DFT results

Within r²SCAN, MoSi₂C₃ (Cmc2₁, #36) is found to have a formation energy of 0.1 eV atom⁻¹.
Within WC, TaNi₂Si₂ (I4/mmm, #139) is found to have a formation energy of -0.6 eV atom⁻¹.
Within GGA-PBEsol, In8Sb2AsP3 (Pm) is found to have a formation energy of 0.0 eV atom⁻¹.
Within GGA-PBEsol, triclinic disilver dimolybdate is found to have a formation energy of -1.5 eV atom⁻¹.
Within SevenNet-l3i5 (machine-learned potential), BaCa₃O₄ (Pm3̄m, #221) is found to have a formation energy of -2.7 eV atom⁻¹.
LaTeSe₂O (P4/nmm, #129) was studied in GGA-PBEsol, where its formation energy equals -1.6 eV atom⁻¹.
SnGe (P63mc) was studied in MS2 (remark: doubtful: it includes the strain energy of another functional's geometry), where its formation energy equals 0.0 eV atom⁻¹.
Hf₄VCrN₄ (Cm, #8) was studied in MACE-MPA-0 (machine-learned potential), where its formation energy equals -1.3 eV atom⁻¹.
ZrNb₃Pt₈ (Immm, #71) was studied in GGA-PBEsol, where its formation energy equals -0.8 eV atom⁻¹.
Within HSE06+D3(BJ), 1T-palladium diselenide is found to have a formation energy of -0.3 eV atom⁻¹.
Within HSE, Ta₃VIr₂ (Fmm2, #42) is found to have a formation energy of -0.4 eV atom⁻¹.
CrSn (P212121) was studied in MACE-MPA-0 (machine-learned potential) (remark: doubtful), where its formation energy equals 0.3 eV atom⁻¹.